First-principles data

Cu₃TaTe₂Se₂ (Cmm2, #35)
functional: r²SCAN+rVV10
number of 3d electrons per copper atom in filled states: 9.7
barycentre of the filled part of the Cu 3d band referenced to the valence band edge E_v: -2.52 eV
number of 5d electrons per tantalum atom in filled states: 4.1
barycentre of the filled part of the Ta 5d band referenced to the valence band edge E_v: -3.09 eV
number of 5s electrons per tellurium atom in filled states: 1.8
barycentre of the filled part of the Te 5s band referenced to the valence band edge E_v: -11.40 eV

C₁₀H₁₆BrN₂S₄Sb (P1̄, #2)
functional: r²SCAN+rVV10
number of 5p electrons per antimony atom in filled states: 2.1
barycentre of the filled part of the Sb 5p band referenced to the valence band edge E_v: -2.93 eV
number of 2p electrons per carbon atom in filled states: 2.8
barycentre of the filled part of the C 2p band referenced to the valence band edge E_v: -5.02 eV
number of 3p electrons per sulfur atom in filled states: 4.2
barycentre of the filled part of the S 3p band referenced to the valence band edge E_v: -2.21 eV

Fe2VSn (Fm-3m)
functional: r2SCAN
number of 5p electrons per tin atom in filled states: 3.3
normalized first moment of the occupied Sn 5p projected density of states about E_F: -4.36 eV

Bi₂CoGaO₆ (Cm, #8)
functional: r²SCAN+U
number of 4s electrons per gallium atom in filled states: 0.5
barycentre of the filled part of the Ga 4s band referenced to the valence band edge E_v: -5.86 eV
number of 4p electrons per gallium atom in filled states: 0.7
barycentre of the filled part of the Ga 4p band referenced to the valence band edge E_v: -3.97 eV
number of 2p electrons per oxygen atom in filled states: 5.0
barycentre of the filled part of the O 2p band referenced to the valence band edge E_v: -2.77 eV

Y₂Rh₅AgGe₂ (P4/mbm, #127)
functional: r2SCAN
number of 4s electrons per germanium atom in filled states: 1.3
normalized first moment of the occupied Ge 4s projected density of states about E_F: -9.89 eV
number of 4p electrons per germanium atom in filled states: 2.7
normalized first moment of the occupied Ge 4p projected density of states about E_F: -4.14 eV

Ti2CoIr2CuGa2 (P-4m2)
functional: r2SCAN
number of 3d electrons per copper atom in filled states: 9.7
normalized first moment of the occupied Cu 3d projected density of states about E_F: -3.54 eV
number of 4s electrons per gallium atom in filled states: 1.2
normalized first moment of the occupied Ga 4s projected density of states about E_F: -7.86 eV
number of 4p electrons per gallium atom in filled states: 2.7
normalized first moment of the occupied Ga 4p projected density of states about E_F: -4.03 eV

GdMn₁₂ (Imm2, #44)
functional: r2SCAN
number of 5d electrons per gadolinium atom in filled states: 2.5
normalized first moment of the occupied Gd 5d projected density of states about E_F: -2.23 eV
number of 4f electrons per gadolinium atom in filled states: 7.0
normalized first moment of the occupied Gd 4f projected density of states about E_F: -5.38 eV
number of 3d electrons per manganese atom in filled states: 5.6
normalized first moment of the occupied Mn 3d projected density of states about E_F: -3.38 eV

La₅Ru₂Te₂ (Cmce, #64)
functional: r²SCAN+rVV10
number of 5d electrons per lanthanum atom in filled states: 2.1
normalized first moment of the occupied La 5d projected density of states about E_F: -2.23 eV
number of 4f electrons per lanthanum atom in filled states: 0.2
normalized first moment of the occupied La 4f projected density of states about E_F: -1.65 eV
number of 4d electrons per ruthenium atom in filled states: 7.4
normalized first moment of the occupied Ru 4d projected density of states about E_F: -1.85 eV